First-principles data

- ScMn2Ni9 (space group P4/mmm): r2SCAN density of states at the Fermi level 0.56 per eV per atom
- La4Mg5Sn6 (space group Cmc2_1): r2SCAN density of states at the Fermi level 0.10 per eV per atom
- HfCu7Al5 (space group Imm2): r2SCAN density of states at the Fermi level 0.26 per eV per atom
- Ga2Al2Sn (space group P4/mbm): r2SCAN density of states at the Fermi level 0.35 per eV per atom
- Sc2Ir3Ga (space group P6_3/mmc): r2SCAN density of states at the Fermi level 0.43 per eV per atom
- CuP2 (space group Pna2_1): r2SCAN density of states at the Fermi level 0.34 per eV per atom
- CrGa12Al6 (space group P-1): r2SCAN density of states at the Fermi level 0.35 per eV per atom
- NiRu2PtAl4 (space group R-3m): r2SCAN density of states at the Fermi level 0.37 per eV per atom
- Sc2Rh3In (space group P4/mmm): r2SCAN density of states at the Fermi level 0.30 per eV per atom
- SrCa3Pd (space group Pm): r2SCAN density of states at the Fermi level 0.74 per eV per atom
- Na2PuTiSe4 (space group P2/m): r2SCAN density of states at the Fermi level 0.19 per eV per atom
- Y3Au4Ge4 (space group Immm): r2SCAN density of states at the Fermi level 0.20 per eV per atom